formula, system, method, result
"Sr-substituted Pbca Hf0.5Zr0.5O2 (antipolar orthorhombic), Sr/(all cations) = 3.12%, compensating O vacancy site fraction = 1.56%", "epitaxially strained to the (111) plane of the polar phase at -3% biaxial strain, in its own lowest-energy orientation, single Zr16Hf15SrO63 SQS", r²SCAN+rVV10, ECN of Sr 6.0; average bond distance of Sr to its bonded neighbors 2.437 Å; ECN of Hf 6.7; average bond distance of Hf to its bonded neighbors 2.107 Å; ECN of Zr 6.7; average bond distance of Zr to its bonded neighbors 2.127 Å
"antipolar orthorhombic (Pbca) HfO2 with Sr on 3.12% of the cation sites, compensating vacancies on 1.56% of the O sites and uncompensated vacancies on 3.12% of the O sites", "stress-free, one quasi-random Hf31SrO61 cell", r²SCAN+rVV10, ECN of Sr 6.3; average bond distance of Sr to its bonded neighbors 2.449 Å; ECN of Hf 6.5; average bond distance of Hf to its bonded neighbors 2.126 Å; ECN of O 3.4; average bond distance of O to its bonded neighbors 2.127 Å